Computed values

1. alpha-plumbous oxide (space group P4/nmm), point defect $\mathrm{Cr_{Pb}}$, 1 in 16: DFT-LDA net μ$_{spin}$ per cell 4 Bohr magnetons
2. perovskite calcium ferrate(IV) (space group Pnma), neutral point defect $\mathrm{V_{O}}$ (4-fold site), 40-atom cell: r²SCAN net μ$_{spin}$ per cell 31.87 Bohr magnetons, highest spin magnetic moment among all atomic sites 3.561 Bohr magnetons
3. CaCrF$_{5}$ (space group C2/c), point defect $\mathrm{Br_{F}}$ (site 2 of 3), 1 in 20: optPBE-vdW net μ$_{spin}$ per cell 12 Bohr magnetons, highest spin magnetic moment among all atomic sites 2.792 Bohr magnetons
4. TiSiC2 (space group P-4m2), P substituting for C, 6.25% P: r2SCAN+D3(BJ) (remark: doubtful) net μ$_{spin}$ per cell 0.000 Bohr magnetons, highest spin magnetic moment among all atomic sites 0.000 Bohr magnetons
5. LaTiNO2 (space group I212121), Cl substituting for O (5-fold site), 25% Cl: MS2 net μ$_{spin}$ per cell 1 Bohr magnetons, highest spin magnetic moment among all atomic sites 0.483 Bohr magnetons
6. BaMgS2O8 (space group R-3), neutral S vacancy, 48-atom cell: DFT-LDA net μ$_{spin}$ per cell 6 Bohr magnetons, highest spin magnetic moment among all atomic sites 1.475 Bohr magnetons
7. Na$_{3}$Sn$_{2}$F$_{6}$Cl (space group R-3c), point defect $\mathrm{Ca_{Na}}$ (site 2 of 2), 1 in 6: GGA-PBEsol (remark: doubtful: the cells may be in different spin or electronic states, so their differences needn't come from the stated change) net μ$_{spin}$ per cell 0.500 Bohr magnetons, highest spin magnetic moment among all atomic sites 0.059 Bohr magnetons
8. rock-salt AgCl (space group Fm-3m), Te substituting for Cl, 3.7% Te: r²SCAN (remark: doubtful) net μ$_{spin}$ per cell 1 Bohr magnetons, highest spin magnetic moment among all atomic sites 0.222 Bohr magnetons